Tl₂MnSnTe₄ (I4̄2m) / HSE / calculated bandgap energy: 0.91 eV
Ta₂NS₂ (R3̄m) / r2SCAN+rVV10 / calculated bandgap energy: 0.00 eV
Hg₃(BO₃)₂ (R3̄c) / PBE0 / calculated bandgap energy: 5.25 eV
(H₃O)F (Pnma) / r2SCAN+rVV10 / calculated bandgap energy: 7.61 eV
ZrO2 (P42/nmc) / DD-r2SCANH with spin-orbit coupling / calculated bandgap energy: 6.39 eV; vs experiment: band gap = 5.8 eV (tetragonal)
LuYF₆ (P6̄) / HSE / calculated bandgap energy: 10.38 eV
Na₂Be₅P₄ (P4̄m2) / GGA-PBE / calculated bandgap energy: 0.78 eV
W2MnB2 (P4/mbm) / GGA-PBE / calculated bandgap energy: 0.00 eV
RbAuS₂ (P4/mbm) / HSE / calculated bandgap energy: 2.16 eV
Si2O3ClF (P3) / HSE / calculated bandgap energy: 7.52 eV
GeMo₂Si₃N₈ (P3m1) / DD-r2SCANH with spin-orbit coupling / calculated bandgap energy: 1.92 eV
Au2IBr (Cmme) / HSE / calculated bandgap energy: 2.22 eV
BaZnO2 (Pnma) / r2SCANh / calculated bandgap energy: 3.56 eV
TlTaSe₃ (P6₃mc) / HSEsol / calculated bandgap energy: 0.00 eV
TlAg₂EuTe₄ (P4mm) / r2SCAN+rVV10 / calculated bandgap energy: 0.00 eV
double perovskite Sr₂CrWO₆ / r²SCAN / calculated bandgap energy: 0.00 eV
Cs₂Li₂Hg₃S₅ (Cm) / HSE / calculated bandgap energy: 1.88 eV
Cs₂LiYBi₂ (P4₂/nmc) / HSE / calculated bandgap energy: 1.85 eV
double perovskite Ba2MgWO6 (Fm-3m) / HSE / calculated bandgap energy: 4.34 eV
CaCd2In2P4 (P-3m1) / HSE / calculated bandgap energy: 0.23 eV
BaSc₂Se₄ (Cmcm) / G0W0 with spin-orbit coupling / calculated bandgap energy: 1.78 eV
Na5AgPdF8 (Immm) / r²SCAN / calculated bandgap energy: 1.36 eV
B3O4F (Pnma) / evGW0 / calculated bandgap energy: 11.09 eV
TlCr₂SbO₆ (R3̄) / HSE / calculated bandgap energy: 4.39 eV
SrFeAlO4 (C2/m) / r2SCAN+U+rVV10 / calculated bandgap energy: 2.16 eV
Ca₂AlAsO₆ (R3̄) / r²SCAN / calculated bandgap energy: 3.47 eV
Cs₂AgH₃ (C2/m) / r²SCAN / calculated bandgap energy: 2.18 eV
SrHI (P4/nmm) / HSE / calculated bandgap energy: 4.32 eV
MnNbBO₅ (C2/c) / r2SCAN+U / calculated bandgap energy: 2.37 eV
double perovskite Sr₂ScTaO₆ (P2₁/c) / DD-r2SCANH with spin-orbit coupling / calculated bandgap energy: 6.02 eV
Ba₃CuTaN₄ (P4/nmm) / r²SCAN / calculated bandgap energy: 0.00 eV
CsK2Sb (Fm-3m) / HSE06 with spin-orbit coupling / calculated bandgap energy: 1.63 eV; vs experiment: band gap = 1.0 eV (cubic, AlCu2Mn type, p-type)